Q: What does GGA-PBEsol give for K2AlF6 in P-3m1?
A: The heat of formation is -2.8 eV/atom.

Task: estimate the GGA-PBEsol result for LuFeNS in P4/mmm, no. 123 (remark: not the ground state).
Answer: heat of formation -0.8 eV/atom

Q: What does PET-OMat-S (machine-learned potential) give for Ca$_8$Sn$_3$GeP$_8$ in P1, no. 1?
A: The heat of formation is -0.8 eV/atom.

Task: estimate the GGA-PBEsol result for CaLaIrNi in Amm2, no. 38.
Answer: heat of formation -0.4 eV/atom